First-principles data

Compound, Case, Theory, Remark, Onset of the O K-edge absorption (where the cross-section reaches 0.25 Mb) [eV], Centroid of the O K-edge absorption (over 528 to 548 eV) [eV], Peak energy of the O K-edge absorption (1st of 3 peaks) [eV], Peak energy of the O K-edge absorption (2nd of 3 peaks) [eV], Peak energy of the O K-edge absorption (3rd of 3 peaks) [eV]
low-density amorphous InGaZnO4 (5.24 g/cm³), "O atom (neighbours Ga at 1.88 Å (which has 4 O), Ga at 1.90 Å (4 O), Zn at 1.98 Å (4 O)), no defects, quench #2, broadening = 1 eV, energy calibrated to expt. ZnO peak", r²SCAN with a full core hole, such values missed their lab check; a learned potential made the glass, 532.31, 538.52, 534.7, 538.1, 544.0